formula & symmetry & case & theory & remark & result \\
\hline
atomic hydrogen overlayer on the silicon-terminated (210) face of TiSi (unit cell with b < c < a) & - & slab cell with a surface area of 0.97 nm² & rev-vdW-DF2 & - & work function of the adsorbate-covered surface at 23.6 per nm² 4.60 eV; adsorbate Bader charge, averaged over the adlayer, at 23.6 adsorbates/nm² -0.56 e \\
InGaZnO$_{4}$ & P2/m, #10 & S$_{O}$, cation-ordered structure, O site coordinated by 3 In + 1 Zn (mean distance 2.12 Å), total magnetic moment 0 μB for q = +4 and 1 μB for q = +3 & DD-r²SCAN & it has rearranged away from the named sites; one charge is never the lowest (negative U); an unsure charge correction & mass-weighted lattice relaxation ΔQ between the +4 and +3 charge states 5.71 amu^½ Å; max. atomic displacement, +4/+3 0.50 Å \\
monoclinic HfO$_{2}$ & - & (Nb$_{Hf}$ + H$_{i}$) complex, charge +1, C1 symmetry, local vibrational mode: the highest of 2, mainly a stretch of O-H & HSE06 at r²SCAN's lattice & - & harmonic vibrational frequency 3526 cm-1 \\
HexSH adsorbed on Mo(110), with half a layer of O in threefold hollows (2×1) & - & coverage 0.89 per nm², intact & vdW-DF2 & at best metastable, as a reacted form is lower in r2SCAN+rVV10 & shortest bond from adsorbate S to surface Mo 2.75 Å \\
O vacancy holding one H in amorphous Ga-Zn oxide (Ga:Zn = 1:2) & - & mean over the 4 sites having 2 Ga and 1 Zn as neighbours & HSE & a learned potential made the glass; not checked against measurements & energy of reaction per H for incorporation of H from H$_{2}$ gas into the vacancy, q = 0 before and +1 after filling, E$_{F}$ at CBM (negative = exothermic) -0.07 eV; energy of reaction per H for incorporation of H from H$_{2}$ gas into the vacancy, q = +2 before and +1 after filling, E$_{F}$ at CBM (negative = exothermic) -1.04 eV \\
HfSiO4 & I41/amd & vacancy of Hf, charge -1, spin 1/2, about C1 symmetry, nucleus: Hf with 8 O at 2.09 to 2.28 Å, 4.23 Å from the atom with the most spin & r²SCAN on HSE06 geometries & this charge is never the stable one; the isotropic part lacks core polarization & A$_{iso}$(¹⁷⁷Hf) -1.17 MHz; b(¹⁷⁷Hf) in A∥ = a + 2b 0.14 MHz \\
amorphous SiO2 with 4.1 F per nm² & - & reaction MoCl5 → MoCl4* + Cl* (opening one of the surface's Si-O bonds), 1.45 nm² cell & r²SCAN+rVV10 & one patch of a glass that a learned potential made; the slab has a lower form & Bader atomic charge of the Si atom taking part in the reaction, at the transition state 3.28 e; Bader atomic charge of the O atom taking part in the reaction, at the transition state -1.39 e; Bader atomic charge of the Mo atom taking part in the reaction, at the transition state 2.23 e; Bader atomic charge of the Cl atom taking part in the reaction, at the transition state -0.70 e \\
an isolated pair of neutral Tc and Ag atoms & - & lowest electronic state found, head-on collision, by centre-of-mass energy & scalar-relativistic Hartree-Fock & not checked against measurements & closest-approach distance at 1000 eV 0.696 Å; closest-approach distance at 3000 eV 0.4951 Å \\
CH$_{2}$C* + O* → CHC* + OH* on Ru(10$\bar{1}$1) & - & - & harmonic transition-state theory on r²SCAN+rVV10//rev-vdW-DF2 & the same calculation in rev-vdW-DF2 missed its lab check on barriers & lg(k$_{f}$/s⁻¹) at 200 °C, site-normalised, unit coverages 0.0; lg(k$_{f}$/s⁻¹) at 300 °C, site-normalised, unit coverages 2.2; lg(k$_{f}$/s⁻¹) at 400 °C, site-normalised, unit coverages 3.8; log10 of the backward rate constant in site⁻¹ s⁻¹ at 300 °C and unit coverages 3.4 \\
(0001) face of beta-Si$_{3}$N$_{4}$ carrying 6.0 NH$_{2}$ and 6.0 NH groups per square nanometer & - & etch step (*N)2SiF2 + HCOOH(g) → (*N)SiF2(OCHO) + *NH (HCOOH breaking the Si-N back bond; once the site has reacted with 1 HF; the site also has a dative bond to *NH2), A$_{cell}$ = 1.50 nm² & RPBE//r²SCAN+rVV10 & not checked against measurements & energy change on adsorption of the intact reactant (negative if bound) -0.22 eV \\
wurtzite GaN containing 16.7 at.% scandium relative to total cations & - & (0001) film, +2% biaxial strain, Ga$_{40}$Sc$_{8}$N$_{48}$ SQS cell, homogeneous polarization switching via the h-BN-like structure & DFT-LDA & not checked against measurements & energy barrier for polarization reversal 337.2 meV per formula unit; ΔE between final and initial polarization states, E$_{final}$ − E$_{initial}$, with dopants kept on their original sites 0.1 meV per formula unit \\
TiN(001)/m-HfO$_{2}$(010)/TiN(001) stack & - & added F atom (bonded to 2 Hf at 2.06 to 2.26 Å and 1 Ti at 2.16 Å; 2.0 Å into the monoclinic HfO2(010) from the electrode's outer plane) at interstitial F (2.0 Å into the monoclinic HfO2(010) from the electrode's outer plane) in a stack & r²SCAN ΔSCF & atoms' shifts narrowly missed their lab check; one small model of the interface; the stack has a lower, rebuilt form; includes a wider rearrangement of the stack; atoms move off their sites; the oxide's binding energies are probably too high & binding energy of the fluorine 1s core level from the Fermi energy, calibrated using one experimental line 687.06 eV \\